Q: What does PBEsol give for MgInAlO4 [Imma]?
A: The energy of formation is -2.43 eV per atom.

Q: What does PBEsol give for Ni3In2Sn [P6/mmm]?
A: The bulk modulus is 124 GPa.